We ran r2SCAN+rVV10 on RbCr2SbTe2 (P-6m2) and found that its net magnetic moment μ is 0.00 Bohr magnetons per atom.
When Mn2(CN2)S (P-6m2) is calculated with a study of an altermagnet's splitting in HSE06 (with r2SCAN's k-mesh correction), the average altermagnetic spin splitting (HSE06) is 0.077 eV.
When Ba5LaNi2O10 (Fmm2) is calculated with r2SCAN+U (remark: the magnetic order is undecided), the net magnetic moment μ is 0.00 Bohr magnetons per atom.
We ran DFT (r2SCAN) on L12 LaPd3 and found that its mass density is 10.26 g/cm^3, its signed distance to the hull of all other phases (positive above) is -59 meV per atom, its cohesive energy Ec is 4.88 eV atom⁻¹ and its density of states at the Fermi energy is 0.23 per eV per atom.
We ran r2SCAN+rVV10 on NaCo2InS4 (P-3m1) and found that its volume is 19.4 Å³ per atom.
When TlCu(CN)2 (P4/mmm) is calculated with hybrid DFT (HSE06), the calculated band-gap energy is 3.33 eV.
When LaPdAsO6 (P312) is calculated with r2SCAN+rVV10, the enthalpy of formation is -1.90 eV atom⁻¹.
When La3Co2Si2N3 (I4/mmm) is calculated with DFT (r2SCAN), the B0 is 151 GPa.